Simulation summary

compound, space group, system, functional, remark, sole stable charge state [e]
rhombohedral bismuth(III) selenide, R3̄m, gadolinium substituting for bismuth, r2SCAN+rVV10 with HSE06 band edges, this method missed its lab check, 0.00
wurtzite cadmium selenide, -, manganese substituting for cadmium, DD-RSH-CAM, this method missed its lab check, 0.00
B1 lead(II) sulfide, -, platinum in an interstitial position, r2SCAN+rVV10 with HSE06 band edges, a lower state may be missing; a further charge may be stable; this method missed its lab check, 0.00
rock-salt PbSe, Fm-3m, Be on Pb's site, DD-RSH-CAM, this method missed its lab check, 0.00
alpha-antimony(III) telluride, -, argon in an interstitial position, hybrid DFT (HSE06), a lower state may be missing; this method missed its lab check, 0.00
GaAl3P4, P-43m, "Sc on Ga's site, an ordered alloy", r2SCAN with HSE06 band edges, -, 0.00